Computed values

* rhodium silicide (No. 62), palladium diffusion by exchange with a vacancy, on Si's site, paired with a vacancy of Si, axes b < a < c: DFT-r2SCAN (remark: not checked against measurements; activation energies built on it missed their lab check) Em along [010] 0.65 eV, upper bound on the migration barrier for three-dimensional diffusion 1.88 eV, highest saddle-point energy for solute jumps, relative to the most stable solute–vacancy pair 0.07 eV
* cobalt disilicide (No. 225), osmium diffusion by exchange with a vacancy, on Co's site, paired with a vacancy of Co: optB86b-vdW on r²SCAN geometries (remark: not checked against measurements; an upper bound; activation energies built on it missed their lab check) migration energy for three-dimensional diffusion 2.10 eV, highest saddle-point energy for solute jumps, relative to the most stable solute–vacancy pair 1.60 eV